First-principles data

When interstitial F in Ca3Al3SbSi2O14 (P321) is calculated with r2SCAN, against HSE06's band edges, the energy of the defect's acceptor level (E_VBM = 0) is 2.56 eV and the ionisation energy of the defect's deepest level with respect to the closer band edge is 2.56 eV.

When a (0 0 1) slab of Mn2O16Ta4Zn3 (P1) is calculated with r²SCAN (remark: may be polar), the surface energy is 1.03 J/m2.

When Ba15Sn8SrTe24 (P1) is calculated with HSEsol, the magnetization M is 0.00 μB/atom.

When a (0 0 1) slab of CsCuSe4 (P212121) is calculated with r²SCAN, the E_vac − E_VBM is 3.88 eV.

When SiTaTi (Fmmm) is calculated with r²SCAN, the magnetization M is 0.00 μB/atom.

We ran r2SCAN+rVV10 on La4N3 (R-3m) and found that its density is 6.51 g/cm^3, its decomposition energy (negative if stable) is -5 meV per atom, its atomisation energy per atom is 5.85 eV per atom and its electronic density of states at the Fermi level N(EF) is 0.45 per eV per atom.

We ran r²SCAN on interstitial I in LaNi2ZnAl4 (Immm) and found that its change in the cell's net magnetic moment due to a single iodine interstitial is 0.00 μB.

When cubic O2Sn (Pa-3) is calculated with HSE06, the theoretical lowest direct bandgap is 2.79 eV, the density is 7.61 g/cm^3 and the decomposition energy (negative if stable) is 115 meV per atom. In the lab, O2Sn (cassiterite, P42/mnm) shows a density of 6.9 g/cm³ (specific gravity). In the lab, O2Sn (rutile, P42/mnm) shows a band gap of 3.6 eV (direct, low temperature).

We ran r²SCAN on a dilute Lu solute in N6Ta5 (P63/mcm) and found that its Lu solution enthalpy is -3.76 eV, its E_sol(Lu) at the solubility limit is -0.26 eV and its volume change per Lu solute atom is 4.1 Å^3.

When Sb2Sr (C2/m) (face: (1 1 0)) is calculated with r2SCAN+rVV10, with faces that a learned potential relaxed and DFT didn't, the formation energy of a 5 nm nanoparticle from MLIP-relaxed slabs (no DFT relaxation) is -0.595 eV per atom.

When AgGaHg2Se4 (I-42m) is calculated with the study of doping limits (r2SCAN, against HSE06's band edges), the upper limit of the Fermi level under n-type doping, measured down from the CBM is -0.49 eV and the EF − EV at the p-type doping limit is 0.37 eV.

We ran r2SCAN+rVV10 on CdMg4Se5 (P3m1) and found that its formation energy from the elements is -1.31 eV per atom.